DFT results

## Σ = 13 (510)[001] symmetrical tilt grain boundary decorated with manganese in face-centred cubic Cu, solute in place of Cu, solute density per area 3.07 nm⁻²
LDA results
manganese solute magnetic moment: 3.81 μB

## Mn-doped Σ5 (210)[001] symmetric tilt grain boundary in bcc Mo, solute in place of Mo, solute density per area 1.13 nm⁻²
r²SCAN results
remark: the functionals differ on the solute's moment
manganese solute magnetic moment: 2.56 μB